compound  case  functional  remark  result
α-quartz SiO2(0001) with 9.7 F per nm²  etch step (*O)2SiF2 + F(g) → (*O)SiF3 + *O• (F• breaking the Si-O back bond, from the Si side), 1.44 nm² cell  rev-vdW-DF2//r²SCAN+rVV10  not checked against measurements  adsorption energy before reaction (negative if bound) -0.47 eV; reaction energy (from the separated reactants to the product) -0.82 eV; reaction energy (from the separated reactants to the product, at the best site found) -1.04 eV
H-terminated Ge(110) (one H per surface Ge atom)  etch step (*Ge)(*GeH)2Ge• + CH2F2(g) → (*Ge)(*GeH)2GeF + CH2F(g) (the dangling bond taking F from CH2F2), 1.36 nm² supercell  HSE06-D3(BJ)//r²SCAN+rVV10 with a ωB97M-V cluster correction  not checked against measurements  adsorption energy before reaction (negative if bound) -0.15 eV; reaction energy (from the separated reactants to the separated products) 0.38 eV; reaction energy (from the separated reactants to the adsorbed products, before desorption) 0.26 eV; desorption energy of the gaseous product 0.12 eV
Si(111) with one F on each top Si atom  etch step (*Si)SiF3 + Cl(g) → *Si• + SiClF3(g) (Cl• breaking the last Si-Si back bond; once the site has reacted with 2 F2), surface unit cell of 1.15 nm²  r²SCAN+rVV10  not checked against measurements; an adsorbed atom starts beneath the surface; without the halogen atom's spin-orbit coupling  adsorption energy before reaction (negative if bound) -0.12 eV; reaction energy (from the separated reactants to the separated products) -2.79 eV
amorphous Si3N4 with 4.3 NH2 and 4.3 NH per nm²  etch step (*N)Si(OH)3 + H2O(g) → *NH + Si(OH)4(g) (H2O breaking the last Si-N back bond; once the site has reacted with 2 H2O), at the Si that starts bonded to O at 1.62, O at 1.64, O at 1.64 and N at 1.75 Å, whose 1.75 Å bond breaks, 1.16 nm² cell  rev-vdW-DF2//r²SCAN+rVV10  not checked against measurements; one patch of a glass that a learned potential made; one site of one small amorphous model; the surface is metastable, as it has a lower form  adsorption energy before reaction (negative if bound) -0.55 eV